Computed values

## Cl-loss channel forming MoF₂Cl₂⁻ in DEA to gaseous MoF₂Cl₃
B2GP-PLYP-D3(BJ)//ωB97X-D3(BJ) results
remark: not checked against measurements
thermodynamic threshold energy at 0 K: -0.16 eV

## trimethylsilylated α-cristobalite SiO₂(101) (2.4 OSiMe3/nm², 2.4 OH/nm²), surface C atom (bonded to 3 H, and to O of the adsorbate; 1.3 Å below the adsorbate-free surface's top heavy atom) beside reacted O2 (turned into CH3O2 (with CH3 from the slab, on Si)), surface coverage 0.61 nm⁻²
r2SCAN+rVV10 results
remark: one of several forms of this termination; other products may be lower
interatomic distance between bonded C and H atoms: 1.09 Å
carbon–oxygen bond distance to the adsorbate: 1.42 Å

## amorphous WO₃ with 4.1 × 10¹⁴ OH/cm² (model of W native oxide), reaction O-H* + Ru(EtCp)(NC4H4) → O-Ru(EtCp)* + pyrrole (Ru(EtCp)(NC4H4) = (ethylcyclopentadienyl)(pyrrolyl)ruthenium), surface cell area 1.46 nm², p = 10 Pa
transition-state theory on r2SCAN+rVV10 results
remark: not checked against measurements; one patch of a glass that a learned potential made
activation energy from the local Arrhenius slope for gaseous product desorption at 250 °C: 0.78 eV
log10(ν_des / s⁻¹) of the gaseous product at 250 °C: 17.7
lg(k_des/s⁻¹) for gaseous product desorption, T = 250 °C: 10.1

## amorphous-phase Zr₂Al₂O₇, reaction Zr-O + H2O → Zr-OH + H-O of one molecule with one Zr-O bond, bond selected as typical, Zr–O distance 2.06 Å, first shell of 8 O for the attacked Zr and 3 Zr for the leaving O, Zr–O–Zr angles involving the bond 111°, 121°
PBE0-D3(BJ) on r2SCAN+rVV10 geometries results
remark: a learned potential made the glass
calculated HOMO–LUMO gap at Γ of the initial molecule-free cell: 5.81 eV
calculated Eg (supercell, Γ, pre-reaction complex): 5.75 eV

## third intermediate in the aqueous cleavage of the Si-O bond of Si(OSiH3)2(OH)-OSiH3 (a cluster model of SiO2) by H3PO4 with H3O⁺, 3 further explicit waters, etchant at 1 mol/L, its parts already together, associative path; at this point: adduct
ωB97M-V/SMD//B3LYP-D4 results
Si-O WBO (bond to leaving group): 0.33
net atomic charge of the silicon centre from intrinsic atomic orbitals: 1.89 e
IAO charge on the leaving O: -0.83 e

## cubic GaP, Co interstitial
G0W0@r2SCAN + r2SCAN relaxation energies results
remark: a lower state may be missing; less sure for a partly filled d or f shell; not converged with the cell's size; not checked against measurements
acceptor ionization energy (0/−1): 1.83 eV

## wurtzite GaN (P6₃mc, No. 186), defect pair of a F atom occupying a N lattice site and a Ge atom occupying a Ga lattice site, charge +1, atom: F with 3 Ga at 2.01 to 2.05 Å and 2 N at 2.60 Å, part of the defect
HSE06 ΔSCF on r2SCAN geometries results
remark: such values missed their lab check, which had only other elements
F 1s binding energy minus that of fluorine substituting for nitrogen in charge state +2: -1.18 eV

## OH-terminated α-Al₂O₃(0001) with a bridging-OH coverage of 15.3 per nm², reaction O-SiMe3* + ZnEt2 → O-ZnEt* + SiMe3Et (inhibitor's displacement; following O-H* + SiMe3(NMe2) → O-SiMe3* + HNMe2; the grafted Si is bonded to one O of the surface), 1.37 nm² slab cell
HSE06-D3(BJ)//r2SCAN+rVV10 results
remark: not checked against measurements
adsorption energy of the reactant before it reacts (negative values mean binding): -0.93 eV
energy of reaction between isolated reactants and isolated products: -0.07 eV
E_rxn at the most stable site found (separated products vs. separated reactants): -0.38 eV
energy of reaction from isolated reactants to adsorbed products, before any product desorbs: -0.73 eV
energy needed to release the adsorbed product into the gas phase: 0.66 eV

## the reaction HCOOH* → HCO* + OH* on Rh(111) precovered with 6.0 CO per nm², 1.01 nm² cell
RPBE//rev-vdW-DF2 results
remark: the barrier may be too high, as the path starts above the reactants' lowest state; any barrier to entering the layer is left out
apparent activation energy relative to the gas-phase reactant: 0.86 eV

## the reaction Ru(CH3NC(CH3)NCH2)(Me-amd)* → Ru(Me-amd)* + CH3NC(CH3)NCH2* on Al-terminated RuAl(100), Me-amd: N,N'-dimethylacetamidinate
harmonic transition-state theory on rev-vdW-DF2 results
remark: this method missed its lab check on barriers; the barrier may be far too high, as the path may not begin at the reactant's lowest pose
200 °C forward rate constant, log10(k/s⁻¹): -1.6
300 °C forward rate constant, log10(k/s⁻¹): 1.1
400 °C forward rate constant, log10(k/s⁻¹): 3.0
log10 of the site-normalized backward rate constant in s⁻¹ at unit coverages, 300 °C: 4.4

## Si₃Ge in the P-4m2 structure with 2.08% substitution of Ge by P (dopant density 2.5×10²⁰ cm⁻³), neutral dopants arranged periodically in an ordered alloy, fixed undoped r2SCAN cell, without spin-orbit interaction
r²SCAN results
remark: not checked against measurements
energy of the conduction valley at 0.33 of the way from Γ to Z relative to the band edge (undoped host): 0.189 eV
change on doping in the energy of the conduction valley at 0.33 of the way from Γ to Z relative to the band edge: 0.000 eV

## single Co adatom on the Co_0.75In_0.25 surface alloy on Co(0001) (alloyed in the top layer only)
r2SCAN+rVV10 results
remark: this method missed its lab check on metal adatoms; the adatom is metastable, as it's lower once it enters or rearranges the surface; the added element's arrangement is assumed
adatom binding energy relative to the free atom (negative = bound): -3.869 eV